Computed values

TaVO5 (Pnma), Ag substituting for V, 1 in 4 by DFT-PBEsol -> total magnetic moment per cell 2 μB, maximum local spin moment 0.432 μB
potassium aurate (Cmcm, #63), neutral K-site vacancy, 48-atom supercell by DFT (r2SCAN) -> total magnetic moment per cell 1 μB, maximum local spin moment 0.043 μB